Q: What does PBEsol+D3(BJ) give for MgZnCd₂TeSe₃ in Cm, monoclinic (remark: doubtful: it includes the strain energy of another functional's geometry)?
A: The energy of mixing from MgZnCd2Te4 and MgZnCd2Se4 in the Cm structure is 30.47 meV/atom.